Computed values

When rubidium hexafluorostannate(IV) (space group P-3m1) is calculated with PBE, the ρ_calc is 4.085 g/cc, the average nearest-neighbor distance ⟨dNN⟩ is 2.232 Å, the cell length a is 6.185 Å, the c lattice constant is 4.952 Å and the mean Sn-site bond distance (CN = 6) is 2.010 Å.